DFT results

HSE06 hybrid DFT gives orthorhombic Ga₁₁NiBi₁₂O₄₈ (Cmmm, orthorhombic) (remark: with spin-orbit coupling) a decomposition energy ΔE_d (compound minus competing phases) of 146 meV/atom.
r2SCAN+rVV10 gives the (100) surface of Cs2AuI5 (I4mm) (remark: about 1.2 eV less on a face of like energy) a semilocal EA of 4.90 eV and an E_vac − E_VBM (semilocal DFT) of 5.73 eV.
r2SCAN+rVV10 gives scheelite-type TcTlO₄ a formation energy per atom of -1.5 eV atom⁻¹.
HSE06+D3 predicts that monoclinic Ba₂AsF (P2₁/c, monoclinic) has an average volume per atom of 29 Å^3/atom.
r2SCAN meta-GGA predicts that WReO6 (P6/mmm) (remark: the magnetic order is undecided) has a maximum on-site magnetic moment of 0.14 μ_B, a magnetization of 0.03 T, a magnitude of the spin polarisation of the Fermi-level density of states of 62 % and an energy advantage of parallel spin alignment over the best alternative arrangement of 0.0 meV per magnetic atom.
r2SCAN meta-GGA gives tetragonal Nb₇Ba₂O₈Cl₂ (I4/mmm, tetragonal) a net spin moment of 0.0 μB/atom.
HSE06 hybrid DFT predicts that CsHf4O7N (C2/c) has a calculated lowest direct bandgap of 5.31 eV.
As measured, Cu0.5Al2.5S4 (alloy, spinel, Fd-3m) has a density of 3.06 g/cm³ (X-ray density). r2SCAN+rVV10 predicts that tetragonal Al₅CuS₈ (P4̄, tetragonal) (spin polarisation off) has a mass density of 2.69 g/cm^3 and an energy of cohesion of 4.54 eV atom⁻¹.
r2SCAN meta-GGA gives trigonal Zr₁₈GaZn₁₆N₃₆ (P3m1, trigonal) an average volume per atom of 12 Å^3/atom.
r2SCAN meta-GGA predicts that orthorhombic CaGeWO₆ (Pna2₁, orthorhombic) has a mass density of 6.40 g/cm^3, a decomposition energy ΔE_d (compound minus competing phases) of 64 meV/atom and an energy of cohesion of 5.90 eV atom⁻¹.
r2SCAN meta-GGA gives the monoclinic Hf₆Ra₂N₉(001) surface (P2₁/c, monoclinic) a surface formation energy of 0.2 J/m^2.
r2SCAN meta-GGA predicts that orthorhombic La₃BC₂O (Cmcm, orthorhombic) has a formation energy per atom of -1.2 eV atom⁻¹.
r2SCAN+rVV10 gives tetragonal MgBaSbF (P4/nmm, tetragonal) a mass density of 4.90 g/cm^3, a decomposition energy ΔE_d (compound minus competing phases) of -34 meV/atom and an energy of cohesion of 4.15 eV atom⁻¹.
r2SCAN+rVV10 predicts that tetragonal Ti₂HfO₆ (I4₁/amd, tetragonal) has an average volume per atom of 12 Å^3/atom.
r2SCAN meta-GGA gives Au7Hg (R-3m) a net spin moment of 0.0 μB/atom.
r2SCAN meta-GGA predicts that triclinic Ag₇CmNbV₇O₈F₃₂ (P1, triclinic) has a formation energy per atom of -2.6 eV atom⁻¹.
r2SCAN meta-GGA gives hexagonal Ni₁₂Nd₂As₇ (P6̄, hexagonal) a shear modulus of 51 GPa and a Young's modulus (Y) of 138 GPa.
r2SCAN meta-GGA gives the monoclinic Hf₄Zn₅Mg₃O₁₆(100) surface (P2, monoclinic) a surface formation energy of 2.3 J/m^2.
r2SCAN meta-GGA predicts that orthorhombic Al₆Dy₅LaO₁₈ (Pmc2₁, orthorhombic) (remark: 4f moments left out) has a net spin moment of 0.0 μB/atom.
In experiments on WCuO4 (P-1), the bulk modulus is 139 GPa. r2SCAN meta-GGA predicts that triclinic WCuO₄ has a bulk elastic modulus of 117 GPa.
HSE06 hybrid DFT predicts that triclinic CdTi₄As₆O₂₄ (P1̄, triclinic) has a calculated lowest direct bandgap of 4.44 eV.
r2SCAN meta-GGA gives tetragonal MoTi₃N₄ (I4/mmm, tetragonal) an average volume per atom of 10 Å^3/atom.
r2SCAN+rVV10 predicts that the pyrochlore Ce₂La₂O₇(110) surface has a surface formation energy of 1.1 J/m^2.
r2SCAN meta-GGA predicts that YHf2N3 (P-3m1) has a net spin moment of 0.0 μB/atom.
r2SCAN meta-GGA predicts that K2Zn2ZrS5 (Cmcm) has a minimum anti-site pair energy of 1.36 eV.
r2SCAN+rVV10 gives BaLa5AlO2Te (P4/mmm) a shear modulus of 29 GPa and a Young's modulus (Y) of 75 GPa.
HSEsol predicts that monoclinic Ga₂Cu₂Li₂Na₂Cs₄Se₅S₃ (C2, monoclinic) has an average volume per atom of 26 Å^3/atom.
r2SCAN+rVV10 predicts that V_W⁰ in monoclinic WS₄ (C2/c, monoclinic) (W-rich chemical potentials) has a defect formation enthalpy ΔH_f of 2.7 eV.
RPBE gives the orthorhombic HfGa₅ZnN₇(101) surface (C222, orthorhombic) an E_ads of NH₃ (RPBE) of -1.43 eV.
r2SCAN meta-GGA predicts that the rhombohedral GaFe₆(112̄6) surface (R3̄m, rhombohedral) has a surface formation energy of 2.4 J/m^2.
r2SCAN meta-GGA gives monoclinic CoCaSi₂ (P2₁/m, monoclinic) a net spin moment of 0.0 μB/atom.
r2SCAN meta-GGA gives the trigonal SrIBr(0001) surface (P3̄m1, trigonal) an ionization energy of 7.0 eV.